DFT results

[r²SCAN] ruthenium monosilicide (Pm-3m), compressive loading in the [100] direction, uniaxial stress state: distance between the Ru-Ru neighbours that the load stretches most (at 0% compressive strain) = 2.913 Å, distance between the Ru-Ru neighbours that the load stretches most (at 0.8% compressive strain) = 2.918 Å, distance between the Ru-Ru neighbours that the load stretches most (at 2% compressive strain) = 2.926 Å, distance between the Ru-Ru neighbours that the load stretches most (at 4% compressive strain) = 2.939 Å, distance between the Ru-Ru neighbours that the load stretches most (at 6% compressive strain) = 2.953 Å, distance between the Ru-Ru neighbours that the load stretches most (at 8% compressive strain) = 2.968 Å